Computed values

HSE06 on r2SCAN geometries gives the nearest metal to an H on metal at an O vacancy holding one H (charge +1) in amorphous InZnO_x (In/Zn = 1/1) (remark: such values missed their lab check; a learned potential made the glass; some sites aren't minima in HSE06; some sites include a lasting rearrangement of the glass) a size of the quadrupole coupling C_Q of ⁶⁷Zn (mean over 14 sites where that is Zn) of 20.5 MHz, a size of the quadrupole coupling C_Q of ⁶⁷Zn (lowest of 14 sites where that is Zn) of 10.7 MHz, a size of the quadrupole coupling C_Q of ⁶⁷Zn (highest of 14 sites where that is Zn) of 32.6 MHz and a scatter (1σ) of the size of the quadrupole coupling C_Q of ⁶⁷Zn (over 14 sites where that is Zn) of 7.4 MHz.

DFT (r2SCAN) gives a metal with a share of the trapped electrons at interstitial H (charge -1; with two electrons trapped on metals) in a-InGaZnO (In:Ga:Zn = 1:3:6) (remark: such values missed their lab check; a learned potential made the glass; some sites may ionize in a larger cell; most sites include a lasting rearrangement of the glass; most sites are probably less stable than at charge +1) a size of the quadrupole coupling C_Q of ⁶⁷Zn (mean over 29 sites where that is Zn) of 20.5 MHz, a size of the quadrupole coupling C_Q of ⁶⁷Zn (lowest of 29 sites where that is Zn) of 6.9 MHz, a size of the quadrupole coupling C_Q of ⁶⁷Zn (highest of 29 sites where that is Zn) of 41.2 MHz and a scatter (1σ) of the size of the quadrupole coupling C_Q of ⁶⁷Zn (over 29 sites where that is Zn) of 7.7 MHz.